{"formula": "SnIn3Br5", "sg": "P2_12_12_1", "xc": "r²SCAN+rVV10", "bulk over shear modulus": 2.80, "longitudinal sound speed [km/s]": 2.47, "transverse sound speed [km/s]": 1.22, "mean sound speed [km/s]": 1.36, "Debye temperature [K]": 129, "minimum lattice thermal conductivity [W/(m K)]": 0.27}
{"formula": "W2HoLiO8", "sg": "P2/c", "xc": "r2SCAN", "volume [Å³ per atom]": 12.0}
{"formula": "InHf2Sb3", "sg": "P-4m2", "xc": "r2SCAN", "bulk modulus [GPa]": 95}
{"formula": "Al4Au6La", "sg": "P-6m2", "xc": "r2SCAN", "electrons per atom (filled shells, La 5d)": 2.3, "band centre from the Fermi level (filled shells, La 5d) [eV]": -2.53, "electrons per atom (filled shells, La 4f)": 0.2, "band centre from the Fermi level (filled shells, La 4f) [eV]": -2.26, "electrons per atom (filled shells, Au 5d)": 9.6, "band centre from the Fermi level (filled shells, Au 5d) [eV]": -5.29}
{"formula": "TlBaCeBr6", "sg": "P-31c", "xc": "HSE06", "calculated least direct gap [eV]": 4.69}
{"formula": "AlInAu2Se4", "sg": "I-4", "xc": "r²SCAN+rVV10", "mean Bader basin volume (Au) [Å³]": 26.8, "mean Bader basin volume (In) [Å³]": 20.9, "mean Bader basin volume (Al) [Å³]": 6.6, "mean Bader basin volume (Se) [Å³]": 30.8}
{"formula": "YAg(SO4)2", "sg": "P21/m", "xc": "r2SCAN", "r2SCAN gap without the coupling [eV]": 3.63}
{"formula": "PdCa4N2", "sg": "Cmcm", "xc": "r2SCAN", "nearest neighbours (Ca–N) [Å]": 2.40, "nearest neighbours (Ca–Pd) [Å]": 2.87}
{"formula": "AlPt2MgLi4", "sg": "P-4m2", "xc": "r2SCAN", "formation energy [eV per atom]": -0.64}
{"formula": "Zn2Ti8C3N3", "sg": "P-3m1", "xc": "r2SCAN", "field gradient Vzz (Zn) [×10²¹ V/m²]": -9.58, "field gradient's asymmetry (Zn)": 0.00, "quadrupole coupling size (Zn) [MHz]": 28.3, "highest NQR line (Zn) [MHz]": 8.48}
{"formula": "GaBiBa2O6", "sg": "Fm-3m", "xc": "r2SCAN", "bulk over shear modulus": 1.69, "longitudinal sound speed [km/s]": 5.62, "transverse sound speed [km/s]": 3.23, "mean sound speed [km/s]": 3.59, "Debye temperature [K]": 444, "minimum lattice thermal conductivity [W/(m K)]": 1.2}
{"formula": "Rh3Sr2Ge", "sg": "R-3m", "xc": "r2SCAN", "states at the Fermi level per eV per atom of its element (Sr 4d)": 0.16, "states at the Fermi level per eV per atom of its element (Rh 4d)": 0.59, "states at the Fermi level per eV per atom of its element (Ge 4s)": 0.027, "states at the Fermi level per eV per atom of its element (Ge 4p)": 0.44}
{"formula": "K2ZnI4", "sg": "P21", "xc": "r²SCAN+rVV10", "nearest neighbours (Zn–I) [Å]": 2.61, "nearest neighbours (K–I) [Å]": 3.49}
{"formula": "C4H12N2O8SeU", "sg": "C2/m", "xc": "HSE06", "calculated least direct gap [eV]": 4.40, "calculated band gap with spin-orbit coupling [eV]": 4.10, "calculated least direct gap with spin-orbit coupling [eV]": 4.12}
{"formula": "Ca3TeSe2", "sg": "P-3m1", "xc": "r²SCAN+rVV10", "bulk over shear modulus": 1.47, "longitudinal sound speed [km/s]": 4.81, "transverse sound speed [km/s]": 2.87, "mean sound speed [km/s]": 3.18, "Debye temperature [K]": 313, "minimum lattice thermal conductivity [W/(m K)]": 0.64}
{"formula": "Bi2Sc5As", "sg": "Pnma", "xc": "r2SCAN", "formation energy [eV per atom]": -0.92}
{"formula": "AgY2Si2", "sg": "C2/m", "xc": "r2SCAN", "bulk modulus [GPa]": 93}
{"formula": "Ga3In8Sr3", "sg": "Immm", "xc": "r2SCAN", "shear modulus [GPa]": 17.8, "Young's modulus [GPa]": 46.7, "Poisson ratio": 0.32, "density [g/cm³]": 6.20, "hydrostatic bulk modulus [GPa]": 41.9, "universal anisotropy index": 0.36}
{"formula": "AmLi4As2", "sg": "R-3m", "xc": "r2SCAN", "field gradient Vzz (As) [×10²¹ V/m²]": 2.83, "field gradient's asymmetry (As)": 0.00, "quadrupole coupling size (As) [MHz]": 21.3, "highest NQR line (As) [MHz]": 10.6}
{"formula": "In3ZrSc", "sg": "P2_1/c", "xc": "r2SCAN", "volume [Å³ per atom]": 22.6}
{"formula": "SrBaNI", "sg": "R-3m", "xc": "r²SCAN+rVV10", "mean Bader basin volume (Ba) [Å³]": 27.7, "mean Bader basin volume (Sr) [Å³]": 19.7, "mean Bader basin volume (N) [Å³]": 23.0, "mean Bader basin volume (I) [Å³]": 44.8}
{"formula": "GaZn4Sc5", "sg": "P4/mmm", "xc": "r2SCAN", "shear modulus [GPa]": 50.5, "Young's modulus [GPa]": 126, "Poisson ratio": 0.25, "density [g/cm³]": 4.99, "hydrostatic bulk modulus [GPa]": 83.3, "universal anisotropy index": 1.5}
{"formula": "GdOHSe", "sg": "P2_1/m", "xc": "r2SCAN", "calculated least direct gap [eV]": 2.67}
{"formula": "Ni2ZrLaP2", "sg": "P-3m1", "xc": "r2SCAN", "resistivity times mean free path along worst axis [×10⁻¹⁶ Ω m²]": 23.4}